Simulation summary

HfTaNb2C2 (P3m1), on the lattice of TiTaNb2C2
functional: PBEsol+DMFT
calculated energy band gap: 0.00 eV

rock-salt GaN (Fm-3m), uniaxial strain ∥ [001]: +1%
functional: MVS
calculated min. direct gap: 3.874 eV
experimental value: unstrained GaN (hexagonal, P63mc): band gap = 3.4 eV

tetragonal In2Pt3Ti (P4/mmm)
functional: MACE-MPA-0 (machine-learned potential)
remark: doubtful: it relaxed to a cell whose proportions differ from the given one's by over 8%
incompressibility: 149 GPa

monoclinic Al2In2N3As (C2)
functional: evGW@r2SCAN
calculated energy band gap: 0.86 eV

brownmillerite In2Sr2O5 (Ima2), uniaxial strain ∥ [001]: +2%
functional: r2SCAN
static ε_r: 13.2

orthorhombic HfLuNO2 (I2_12_12_1)
functional: r2SCANh
calculated energy band gap: 3.60 eV

tetragonal Mg5STe4 (I-4m2)
functional: r2SCAN
average electron effective mass: 0.27 mₑ

trigonal Zr3S2Se4 (P-3m1)
functional: optB88-vdW
cell volume per atom: 24.8 Å³ per atom

BeZnSe2 (Cm)
functional: DD-RSH-CAM
calculated energy band gap: 4.08 eV

wurtzite BeSe (P63mc), +3% biaxial strain in the (11-20) plane, other dimensions held
functional: GLLB-SC
calculated min. direct gap: 5.484 eV
experimental value: unstrained BeSe (zincblende, F-43m): smallest direct gap = 5.5 eV (direct gap at zone centre)

cubic SnAlAg (F-43m)
functional: r2SCAN+rVV10
N(E) within ~0.2 eV of E_F: 0.298 states/eV per atom
mean Fermi velocity ⟨v_F⟩: 11.50 10⁵ m/s
isotropically averaged Drude plasma energy: 6.949 eV
directionally averaged resistivity–mean free path product: 12.22 10⁻¹⁶ Ω m²

scheelite-type MoSrO4
functional: PBEsol
lowest zone-centre optic mode frequency (negative when imaginary): 90.44 1/cm
⟨ε_∞⟩: 3.747
orientationally averaged refractive index in the long-wavelength limit: 1.936
extraordinary minus ordinary refractive index: 0.008
experimental value: refractive index = 1.91 (at 589 nm)

monoclinic Al7Ru (P2/m)
functional: PBEsol
cell volume per atom: 15.3 Å³ per atom

tetragonal SnCd3Se4 (I-42m), uniaxial strain ∥ [100]: +1%
functional: HSE06
cell parameter along the c axis: 12.49 Å
density: 5.126 g/cm3
mean nearest-neighbour distance: 2.699 Å
smallest first-neighbour distance of tin: 2.895 Å
maximum distance from Sn to its first-shell neighbors: 2.895 Å
mean transverse strain ε_trans: -0.431 %

Ga2AlPN2 (P3m1)
functional: PET-OMat-S (machine-learned potential)
ΔE_f: -0.40 eV atom⁻¹

orthorhombic PtZrGeSi (Pmn2_1)
functional: SG4
N(E) within ~0.2 eV of E_F: 0.258 states/eV per atom